Calculated properties

compound, system, theory, remark, result
gas-phase formation of Nb(CH3)2Cl3 and SiH2ClCH3 from Nb(CH3)3Cl2 and SiH2Cl2 via ligand exchange, -, ωB97M-V//ωB97X-D3(BJ), not checked against measurements, "activation enthalpy at 298 K (from separated reactants, singlet path) 139.6 kJ/mol"
the gas-phase reaction BCl2(NMe2) → BHCl2 + MeN=CH2, -, ωB97M(2)//PBE0-D3(BJ), not checked against measurements, activation enthalpy at 298 K (one step) 275.0 kJ/mol
the gas-phase reaction SnCl4 + H2O → SnCl3(OH) + HCl, -, ωB97M-V//PBE0-D3(BJ), not checked against measurements; the barrier from the reactants' complex may be much higher, "activation enthalpy at 298 K (one step, from separated reactants) 61.1 kJ/mol; Gibbs energy of activation at 298 K and 1 bar (one step, from separated reactants) 100 kJ/mol; Gibbs energy of activation at 500 K and 1 bar (one step, from separated reactants) 127 kJ/mol; Gibbs energy of activation at 700 K and 1 bar (one step, from separated reactants) 153 kJ/mol"
silylation channel of the gas-phase Ga(CH3)3 + SiHCl3 reaction leading to Ga(SiCl3)(CH3)2 + CH4, -, r2SCAN-D4//ωB97X-D3(BJ), not checked against measurements, "activation enthalpy at 298 K (from separated reactants, singlet path) 103.7 kJ/mol"
gas-phase reaction Sn(OiPr)2 → SnH(OiPr) + Me2CO, -, ωB97M-V//PBE0-D3(BJ), not checked against measurements; the saddle lies below the separated products, activation enthalpy at 298 K (one step) 108.3 kJ/mol; Gibbs energy of activation at 298 K and 1 bar (one step) 110 kJ/mol; Gibbs energy of activation at 500 K and 1 bar (one step) 111 kJ/mol; Gibbs energy of activation at 700 K and 1 bar (one step) 110 kJ/mol
formation of IrH(NH2)Cl3 from IrCl3 and NH3 by gas-phase oxidative addition, -, r2SCAN-D4//ωB97X-D3(BJ), the same calculation in ωB97M-V missed its lab check on activation energies; spin-contaminated; strong spin-orbit coupling is left out, "activation enthalpy at 298 K (from separated reactants, singlet path) -19.9 kJ/mol"
gas-phase reaction Sb(OMe)3 + H2O → Sb(OH)(OMe)2 + MeOH, -, CCSD(T)//PBE0-D3(BJ), not checked against measurements; the barrier from the reactants' complex may be much higher, "activation enthalpy at 298 K (one step, from separated reactants) 40.1 kJ/mol"
gas-phase reaction SiEt4 + H2O → SiEt3(OH) + C2H6, -, ωB97M(2)//PBE0-D3(BJ), not checked against measurements; the barrier from the reactants' complex may be much higher, "activation enthalpy at 298 K (one step, from separated reactants) 209.7 kJ/mol"
gas-phase reaction Zr(NMe2)4 + H2S → Zr(NMe2)3(SH) + HNMe2, -, ωB97M(2)//PBE0-D3(BJ), not checked against measurements; the reactants first form a complex; the barrier from the reactants' complex may be much higher, "activation enthalpy at 298 K (one step, from separated reactants) -3.0 kJ/mol"
gas-phase reaction SiF3(NHEt) → SiF3(NH2) + C2H4, -, PBE0-D3(BJ), not checked against measurements, activation enthalpy at 298 K (one step) 302.1 kJ/mol; activation entropy at 298 K and 1 bar (one step) -3 J/(mol K)
gas-phase formation of SiH2ClCH3 and Al(CH3)2Cl from SiH2Cl2 and Al(CH3)3 via ligand exchange, -, PBE0-D3(BJ)//ωB97X-D3(BJ), not checked against measurements, "activation enthalpy at 298 K (from separated reactants, singlet path) 46.8 kJ/mol"
the gas-phase reaction HfI4 + cyclo[OSiH2OSiH2OSiH2OSiH2] → Hf(OSiH2OSiH2OSiH2OSiH2I)I3, second reactant: a molecular model of a siloxane ring of four Si; surface modeled: silica, r2SCAN-D4//ωB97X-D3(BJ), "not checked against measurements; another of the model's groups binds in the highest saddle, which may lie too low", "activation enthalpy at 298 K (from separated reactants, singlet path) 54.8 kJ/mol"